InGaZnO4 with an amorphous structure, Zn atom (bonded to 4 O; 3.66 Å from the defect) at interstitial H (charge -1; as a hydroxyl; nearest metals Zn at 2.1 Å, Ga at 2.4 Å, In at 2.5 Å, Zn at 2.6 Å and Zn at 2.7 Å)
functional: r²SCAN
remark: not checked against measurements; a learned potential made the glass; metals trap two of the electrons, and in HSE06 such forms are almost never as stable as charge +1; includes a lasting rearrangement of the glass; without the cell's charged background, about 0.2 eV higher per unit of positive charge; with the core hole its sign may differ
initial-state Zn 1s binding-energy shift (relative to its element's mean in the defect-free film): 0.07 eV
initial-state Zn 1s binding-energy shift (relative to the same atom without the defect): 0.23 eV